First-principles data

At the r2SCAN+U+rVV10 level, orthorhombic Cs3Co2(ClO4)Cl6 in Amm2 shows an atomic volume of 24.9 Å3/atom.